1. Rb2GeCl2Br4 in C2/m, monoclinic: r2SCAN meta-GGA average volume per atom 31 Å³/atom
2. Sr2ScTaO6 in P4/mmm, tetragonal: MACE-MPA-0 (machine-learned potential) (remark: without LO-TO splitting) maximum zone-center phonon frequency (no LO-TO splitting) 814 cm⁻¹
3. BaZnInGa2 in Imm2: LAK mean density of states in a window of roughly ±0.2 eV centred on EF 0.339 states/eV per atom
4. BaSrBiTaO6 in Cm: r2SCAN meta-GGA average bond length from Ba to its 5 closest atoms 2.751 Å, average bond length from Sr to its 5 closest atoms 2.585 Å
5. Cd2PtAg in Pmmm, orthorhombic: GGA-PBEsol formation enthalpy -0.2 eV per atom
6. MgTiCuZn in F-43m, cubic: WC average volume per atom 15 Å³/atom
7. NiAs-type titanium monosulfide: r2SCAN meta-GGA mean density of states in a window of roughly ±0.4 eV centred on EF 0.603 states/eV per atom
8. cristobalite-type aluminum phosphate in I-4, tetragonal: HSE06 hybrid DFT (remark: doubtful: two programs disagree under PBEsol) mean nearest-neighbour distance 1.555 Å